Within r²SCAN+rVV10//rev-vdW-DF2, the surface step CH3C(C)O* + O* → CH2C(C)O* + OH* on the (321) face of molybdenum (remark: the same calculation in rev-vdW-DF2 missed its lab check) is found to have an E_act vs. separately adsorbed reactants of 1.40 eV.

A C atom (bonded to 3 H and N; one of 4 alike) of intact adsorbed SiMe2(NMe2)2 on a-InGaZnO4 (6.9 OH/nm²) (coverage 0.86 per nm²) was studied in PBEsol ΔSCF on r²SCAN+rVV10 geometries (remark: not checked against measurements; one small patch, and a learned potential made the glass; the surface is metastable, as it has a lower form; a bond of the surface opens), where its C 1s XPS chemical shift vs. C bonded to 3 H and one N in gas-phase BDMADMS equals -0.57 eV.

the gas-phase reaction SnH3(OSiMe3) → SnH2 + SiMe3(OH) was studied in r²SCAN-D4//PBE0-D3(BJ) (remark: not checked against measurements), where its enthalpy of activation at 298 K (one step) equals 187.2 kJ/mol.

MnP-type PtSi(010) with a flat, clean surface (primitive surface cell) was studied in PBEsol + Boltzmann transport (remark: the same calculation in r2SCAN missed its lab check on pure metals), where its fraction of drift momentum lost in surface scattering, 1 - p (0 if specular) equals 0.283, its ⟨Δρ·d⟩ per surface, average over current directions, thick film equals 8.47 μΩ cm nm, its (ρ − ρ_bulk)·d per surface of a thick film, current parallel to [100] equals 10.78 μΩ cm nm, its (ρ − ρ_bulk)·d per surface of a thick film, current parallel to [001] equals 6.18 μΩ cm nm, its diffuse scattering fraction 1 - p before relaxation (0 for specular scattering) equals 0.280 and its thickness-normalized surface resistivity contribution, Δρ·t per surface, thick film, hypothetical perfectly diffuse surface equals 29.93 μΩ cm nm.

Within r²SCAN ΔSCF on r²SCAN+rVV10 geometries, an N atom (in C8H20MoN3; bonded to 2 H and Mo; accepting an H bond from O) of the adsorbed product of the step O-Mo(NtBu)2(NMe2)* + NH3 → O-Mo(NtBu)2(NH2)* + HNMe2 (earlier: Mo(NtBu)2(NMe2)2 binds at O-H and loses NMe2 as HNMe2) on OH-terminated α-cristobalite SiO2(101) bearing 4.9 single Si–OH groups per square nanometer (coverage 0.61 per nm²) (remark: its lab check passed, but had no case like this; the product may have lower forms) is found to have a binding energy Eb of the nitrogen 1s level with respect to the vacuum level of the surface without adsorbates (calibrated to one measured line) of 404.09 eV.

a single Cu adatom at a close-packed step, with Sn in every second site of its edge, of Cu(100) was studied in transition-state theory on r²SCAN+rVV10 (remark: this method missed its lab check on barriers; the adatom is metastable, as it's lower once it enters or rearranges the surface; the added element's arrangement is assumed), where its terrace diffusion hop rate per path at 25 °C equals 120 s⁻¹, its terrace diffusion hop rate per path at 100 °C equals 15000 s⁻¹, its terrace diffusion hop rate per path at 250 °C equals 3.8e+06 s⁻¹ and its terrace diffusion hop rate per path at 400 °C equals 8.1e+07 s⁻¹.

Within LAK on r²SCAN geometries, a Ga atom (bonded to 4 O; 3.52 Å from the defect) at interstitial H (charge -1; as H on metal; nearest metals Zn at 1.7 Å, Ga at 1.7 Å, Zn at 2.9 Å, Zn at 3.0 Å and In at 3.3 Å) in amorphous InGaZnO_x (In/Ga/Zn molar ratio 1/1/2) (remark: such values missed their lab check; a learned potential made the glass; usually not the lowest form at this charge; includes a lasting rearrangement of the glass) is found to have a ⁷¹Ga quadrupolar coupling constant C_Q of 7.6 MHz.

AlCl3 adsorbed on bare Cu2O(111) (coverage 0.81 per nm², intact) was studied in r²SCAN+rVV10 (remark: not checked against measurements; distant slab atoms move, so it may depend on the cell's size; the surface is metastable, as it has a lower form), where its E_ads (vs. ½ Al2Cl6) equals -2.71 eV.